DFT results

F6FeNb (Fm-3m) / PET-OMat-S (machine-learned potential) / bulk modulus 72 GPa
NbSi2TaW2 (Fmm2) / HSE06 / Debye temperature derived from elastic moduli 413.9 K
CHfNb (R3m) / PET-OMAD-S (machine-learned potential) / C11 264.6 GPa / C12 109.3 GPa / C13 76.57 GPa / C33 266.4 GPa / C44 3.21 GPa
ThNF (thorium nitride fluoride) (R-3m) / PBEsol / orientationally averaged electronic relative permittivity ε_r,∞ 5.359 / directionally averaged long-wavelength refractive index 2.315 / birefringence n_∥ − n_⊥ relative to the optic axis -0.292
H4SnNCl3 (R3), at 1.5 GPa / rVV10 / lowest zone-center optical phonon frequency (negative if imaginary) 62.00 cm⁻¹
AgGaSc (P-6m2) / LDA / lowest zone-center optical phonon frequency (negative if imaginary) 95.40 cm⁻¹
Hf5In3Mg3Zr (P-1) / LDA (remark: doubtful: it includes the strain energy of another functional's geometry) / ΔE_mix vs. P4/mmm MgZr2In and P4/mmm MgHf2In -0.185 meV per atom
Mo2GeSi3 (C2), on the lattice of Ti2GeSi3 / SG4 / DOS near E_F (about ±0.2 eV) 0.141 states/eV per atom
Ni2AgCuIn2 (P3m1), -3% biaxial strain in the (11-20) plane / LDA / V/N 14.0 Å³ per atom
BrO4Y3 (P4/mmm) / MACE-MPA-0 (machine-learned potential) / V/N 17.6 Å³ per atom
Zn2HgSbI3 (Pm) / r2SCAN / enthalpy of formation -0.50 eV atom⁻¹
GeHgSb2 (R-3m) / HSE06 / bulk modulus 61 GPa